homogeneous gas-phase protolytic reaction between NbH₃F₂ and H₂ producing NbH₄F and HF
functional: collision-limit rate theory on r²SCAN-D4//ωB97X-D3(BJ)
remark: the same calculation in ωB97M-V missed its lab check on rates; no saddle was found, and the real rate may be far lower
upper bound on log10(k∞/cm³ molecule⁻¹ s⁻¹) at 100 °C: -40.3
upper bound on log10(k∞/cm³ molecule⁻¹ s⁻¹) at 200 °C: -33.3
upper bound on log10(k∞/cm³ molecule⁻¹ s⁻¹) at 300 °C: -28.8
upper bound on log10(k∞/cm³ molecule⁻¹ s⁻¹) at 400 °C: -25.6

clean α-quartz SiO₂(0001), its surface capped by siloxane (Si-O-Si) bridges, band of the symmetric Si-C stretch of CH3 bonded to Si (mixed with the motion of the slab's own bonds; one mode per cell) at the reacting site after the step SiMe3(NMe2) → SiMe3* + NMe2*, A_cell = 1.4 nm²
functional: rev-vdW-DF2
remark: the product may have lower forms
mean length of the bonds involved in the stretch: 1.871 Å

unsupported (001) nanosheet comprising 12 cationic layers of orthorhombic Pca21-ZrO₂, polar along c, 1×2 lateral cell, O²⁻ excess on the positive face and equal deficit on the negative face, each 1 per 53 Å²
functional: r²SCAN+rVV10
remark: not checked against measurements; rough, as the bare film leaves this phase
formation energy per surface charge pair, referenced to the bare film (negative values are favorable): 1.315 eV

NTa (space group P6̄m2), vacancy-mediated Y diffusion, on the Ta sublattice, in a pair with one Ta vacancy
functional: DFT-r2SCAN
Bader atomic charge of yttrium in the transition-state configuration: 1.70 e
Y magnetic moment at the saddle point: 0.02 μ_B
V_rel (saddle point): 4.5 Å³
shortest Y-N interatomic distance at the saddle point: 2.27 Å
shortest Y-Ta interatomic distance at the saddle point: 2.88 Å

Ge(111), with one H on each top Ge atom, reaction Ge-H* + ZnEt2 → Ge-ZnEt* + C2H6 (ligand exchange on a hydrogen-ended surface), lateral cell area of 1.25 nm²
functional: rev-vdW-DF2//r²SCAN+rVV10
remark: not checked against measurements
barrier height referenced to the adsorbed state: 1.01 eV
apparent barrier referenced to separated reactants: 0.65 eV
Ea,rev (from adsorbed products): 2.05 eV
overall energy barrier including desorption (largest rise from any state to a later one): 1.01 eV

interstitial H near the SiO₂/Al₀.₂₅Ga₀.₇₅N interfaces on both polar faces, a-SiO₂, 1.5 Å from interface 1 on metal-polar Al₀.₂₅Ga₀.₇₅N(0001), 1 N neighbours for q = +1, 1 Al neighbours for q = -1
functional: DFT-HSE06
remark: one site in one model; its depth differs with its charge
spin-only total magnetic moment of the supercell, charge state +1: 0.00 μ_B
d(H–N), shortest bond of the H atom, q = +1: 1.006 Å
net atomic charge on the H atom from IAO population analysis, charge state +1: 0.28 e

CH₃CCHCCH₂* → CH₃CCHCCH* + H* on the Sc/Si-terminated ScSi(010) surface (lattice constants c < a < b)
functional: r²SCAN+rVV10//rev-vdW-DF2
remark: the same calculation in rev-vdW-DF2 missed its lab check
activation energy from the adsorbed reactant: 1.02 eV

oxidative addition PtCl₂(CO)₂(g) + H₂O(g) → PtH(OH)Cl₂(CO)₂(g)
functional: ωB97X-D3(BJ)
Mayer's bond order for the ruptured oxygen-hydrogen bond in the reaction product: 0.02

cubic La₂O₃ (space group Ia3̄), B_O
functional: G₀W₀@r²SCAN + r²SCAN relaxation energies
remark: r2SCAN misplaces the host's 4f levels; a charge may not be stable; the host's gap may be too narrow; not converged with the cell's size; not checked against measurements
(4+/3+) CTL above the VBM: 3.35 eV
(2−/3−) CTL above the VBM: 5.04 eV

abstraction CoH(PF₃)₄(g) + Cl(g) → Co(PF₃)₄(g) + HCl(g)
functional: ωB97X-D3(BJ)
reaction entropy ΔSr (298 K, 1 bar): 44.1 J/(mol K)
ZPE contribution to the enthalpy of reaction: -6.2 kJ mol⁻¹

the intermediate in the aqueous cleavage of the Si-O bond of Si(OH)3-OGe(OH)3 (a cluster model of SiGe's oxide) by F⁻ with NH4⁺, 3 further explicit waters, etchant at 1 mol/L, its parts already together, associative path; at this point: adduct
functional: B3LYP-D4/C-PCM
internuclear distance of the scissile Si–O bond to the leaving group: 1.736 Å
silicon–fluorine distance in the new bond: 1.746 Å
angle between the newly formed bond and the leaving-group bond: 178 degrees

adsorbed Al(CH₃)₂ on the Al/Cu-terminated (001) facet of the η2 phase of CuAl (lattice parameters a > c > b)
functional: r²SCAN+rVV10//rev-vdW-DF2
remark: the same calculation in rev-vdW-DF2 missed its lab check
ΔEf (vs. Al(s), CH₄(g), H₂(g)): 0.51 eV

wurtzite AlN (space group P63mc), B on Al's site next to O on N's site, charge 0, Cs symmetry, local vibrational mode: the only one, mostly of atoms other than the defect's B and O, in a phonon gap
functional: RPBE at r²SCAN's lattice
remark: its lab check passed, but had no case like this
harm. freq.: 587 cm-1

elementary step O₃* → O₂* + O* on O-covered Rh(211) with 7.5 preadsorbed O atoms per nm², lateral cell area: 1.07 nm²
functional: r²SCAN+rVV10//rev-vdW-DF2
remark: the same calculation in rev-vdW-DF2 missed its lab check on clean surfaces' barriers; a stray imaginary mode, so a lower structure may lie near; an adsorbed state may be short-lived; it may split as it lands; the layer rearranges into a higher form than its reference, and a lower one may exist; no saddle, as the path falls straight to the products; the slab's lower magnetic state isn't used; the top lies below the separated reactants or products
maximum energy along the proposed reaction path, relative to the adsorbed reactant: -0.05 eV

MgCp2 adsorbed on bare wurtzite ZnO(10-10), molecular adsorption, coverage 0.75 nm⁻²
functional: r²SCAN+rVV10
remark: not checked against measurements; partly dissociated, with a bond stretched by over 18%
binding energy to the surface (negative if bound): -3.25 eV

3C-SiC (space group F-43m), C on Si's site next to C on Si's site, 3C polytype, charge +1, spin 1/2, about Cs symmetry, nucleus: C with 4 Si at 1.88 to 1.89 Å, 2.93 Å from the atom with the most spin, mean of 2 alike
functional: DFT-HSE06
A(¹³C) principal value (smallest in magnitude): 10.4 MHz
A(¹³C) principal value (second largest in magnitude): 10.7 MHz
principal ¹³C hyperfine coupling constant of largest magnitude: 22.4 MHz
core spin-polarisation contribution to the ¹³C Fermi contact term: -3.94 MHz

clean Au(111), ordered monolayer of the carboxylic acid C11H5F17O2 (R-COOH → RCOO* + ½ H2, R = 1H,1H,2H,2H-perfluorodecyl), packing density 2.29 molecules/nm², 1 per supercell
functional: BEEF-vdW on rev-vdW-DF2 geometries
remark: this kind of calculation missed its lab check; such changes were mostly too negative; without the herringbone reconstruction
work function difference (coated minus uncoated): 0.86 eV

amorphous InGaZnO₄ with a surface OH density of 6.9 nm⁻², band of the Ga-O stretch of O bonded to Ga, In and Sn (mixed with the Sn-O stretch of O bonded to Ga, In and Sn; one mode per cell) at the reacting site before the step O-SnMe3* + H2O → O-SnMe2(OH)* + CH4 (earlier: SnMe4 binds at O-H and loses Me as CH4), A_cell = 1.2 nm²
functional: DFT-PBEsol
remark: not checked against measurements; one small patch, and a learned potential made the glass
IIR per cell (E ⊥ surface): 84 km/mol

monoclinic HfO2, technetium-for-hafnium substitution, charge state +3
functional: DFT-r2SCAN
4-atom average of the Hf net atomic charge (Bader) at 3.5 Å from the defect center: 2.66 e
q_Bader(Hf) for one atom 3.6 Å from the defect center: 2.66 e
q_Bader(O) for one atom 3.6 Å from the defect center: -1.28 e
q_Bader(Hf) for one atom 4.0 Å from the defect center: 2.66 e
q_Bader(O) for one atom 4.3 Å from the defect center: -1.34 e

HfO₄Zr (space group Pc), (C_O + Sr_Hf) complex, polar orthorhombic phase, Hf and Zr in alternate (001) planes, charge +1, spin 1/2, on the O site with 2 Hf and 2 Zr at a mean 2.19 Å, about C1 symmetry, nucleus: O with 1 C at 1.38 Å, 2 Hf at 2.14 to 2.56 Å and 1 Zr at 2.31 Å, 1.38 Å from the atom with the most spin
functional: r²SCAN on HSE06 geometries
remark: this charge is never the stable one; in a test radical the isotropic part was over 25% off the all-electron value
isotropic part of the ¹⁷O hyperfine tensor: -17.6 MHz
anisotropic part b of the ¹⁷O hyperfine interaction (A∥ = a_iso + 2b): -14.2 MHz

P42/nmc tetragonal polymorph of ZrO₂ with 3.12% of the anion sites substituted by N and 3.12% by Cl, σ = 0, Zr₃₂O₆₀N₂Cl₂ supercell
functional: r²SCAN+rVV10
remark: this method missed its lab check; the tetragonal cell is distorted, and is tetragonal only on average; linear only in small fields; functionals disagree widely
εr^S (static, mean): 98.0
lowest principal low-frequency permittivity at constant strain, electronic plus ionic: 20.6
intermediate principal clamped static permittivity ε^S: 52.1
highest principal static relative permittivity at constant strain: 221.3

clean Cu(111), F atom (bonded to Si; one of 2 alike) of intact adsorbed SiF2, θ = 1.14 nm⁻²
functional: r²SCAN on r²SCAN+rVV10 geometries
net Bader charge of the fluorine atom in the ground state: -0.85 e
Q_Bader of F (final state, incl. core-hole charge): -0.08 e
ΔN_Bader of the adsorbate (core-hole state minus ground state, overestimates charge transfer): 0.79

Pt₂Si (space group I4/mmm), free-standing 0.8 nm diameter [110] nanowire, wire stoichiometry Pt₁₂Si₆, 18 atoms in the 1D unit cell, temperature 300 K, axial current flow
functional: PBEsol on rescaled r²SCAN geometries
remark: not checked against measurements
ballistic conductance Gb: 1.57 G₀
ballistic conductance normalised to cross-sectional area: 0.246 ×10¹⁵ S/m²
Sharvin conductance per unit area relative to the bulk value: 0.454
fraction of bulk conductivity at the same constant scattering time: 0.120

O vacancy near the interface of HfO2/SiO2 on Si(001) (model 2), 1.6 Å into the a-SiO₂ layer from interface 3, its second interface with HfO₂, bonded to 1 Hf and 2 Si
functional: DFT-HSE06
remark: one site in one model
spin-only total magnetic moment of the supercell, charge state +1: 1 μ_B
shortest distance between Si atoms on opposite sides of the vacancy, charge state +1: 3.27 Å
max. Hirshfeld spin per atom (Si, q = +1): 0.67 μ_B